Simulation summary

With r²SCAN+rVV10, we obtain for a free-standing Hf0.5Zr0.5O2 slab (parent phase: monoclinic P21/c, orientation: (-111), cation layers: 5) (alternating Hf and Zr planes, 4 O per surface per 44 Å² cell replaced by 2 F each) (remark: not checked against measurements) a mean bond length of F bound to 3 cations (inside the film) of 2.29 Å and a mean Bader charge of F bound to 3 cations (inside the film) of -0.80 e.